{"formula": "bare amorphous InGaZnO4", "case": "O atom (bonded to C) of intact adsorbed CoCp(CO)2, coverage 0.86 per nm²", "xc": "HSE06 ΔSCF on r2SCAN+rVV10 geometries", "remark": "not checked against measurements; one small patch, and a learned potential made the glass; a bond of the surface opens", "core-level O 1s binding-energy shift (relative to O bonded to C in gaseous CoCp(CO)2) [eV]": 0.26}